Compound & Case & Functional & Remark & C_Q(¹⁷O) [MHz] \\
\hline
non-crystalline InGaZnO₄ & O atom (bonded to 2 In and 1 Zn; 3.71 Å from the defect) at an O vacancy holding one H (charge +1; as H on metal; the missing O was bonded to 2 In and 1 Zn; nearest metals In at 2.0 Å, In at 2.2 Å, Zn at 2.6 Å, Ga at 3.4 Å and Ga at 3.6 Å) & LAK on r2SCAN geometries & such values missed their lab check; a learned potential made the glass; includes a lasting rearrangement of the glass & 4.59 \\